Simulation summary

GAM gives the (100) surface of ordered Sn0.5Si2Ge1.5C in Imm2 (thickness t = 3.5 Å) a conduction band minimum below the vacuum level of 3.80 eV.